Simulation summary

According to ωB97X-D3(BJ), gaseous Ru(CO)4(NH3)⁺ (doublet, cation of: amminetetracarbonylruthenium) has a highest CO ligand spin population (Hirshfeld) of 0.09 and a net Hirshfeld spin of the NH3 fragment of 0.03.
According to ωB97X-D3(BJ), gaseous Mo(CO)3(CNMe)⁺ (doublet, cation of: tricarbonyl(methyl isocyanide)molybdenum) has a highest CO ligand spin population (Hirshfeld) of 0.08 and a Hirshfeld spin population on the methyl isocyanide ligand of 0.05.
At the ωB97X-D3(BJ) level, gaseous Ir(CO)2(NO)⁺ (doublet, cation of: dicarbonyl(nitrosyl)iridium) shows a highest CO ligand spin population (Hirshfeld) of 0.05 and a Hirshfeld spin population on the nitrosyl ligand of 0.78.
According to ωB97X-D3(BJ), gaseous Fe(CO)4(SMe2)⁺ (doublet, cation of: tetracarbonyl(dimethyl sulfide)iron) has a highest CO ligand spin population (Hirshfeld) of 0.02 and a Hirshfeld spin population on the dimethyl sulfide ligand of 0.03.
According to ωB97X-D3(BJ), gaseous CoH(CO)2 (name: dicarbonylhydridocobalt) has a highest CO ligand spin population (Hirshfeld) of 0.01.
At the ωB97X-D3(BJ) level, gaseous MnBr(CO)3⁻ (doublet, anion of: bromotricarbonylmanganese) shows a highest CO ligand spin population (Hirshfeld) of 0.04.
At the ωB97X-D3(BJ) level, gaseous Fe(CO)4(NH3)⁺ (doublet, cation of: amminetetracarbonyliron) shows a highest CO ligand spin population (Hirshfeld) of 0.02 and a net Hirshfeld spin of the NH3 fragment of 0.01.
According to ωB97X-D3(BJ), gaseous Ni(CO)2(NH3)⁺ (doublet, cation of: amminedicarbonylnickel) has a highest CO ligand spin population (Hirshfeld) of 0.03 and a net Hirshfeld spin of the NH3 fragment of 0.02.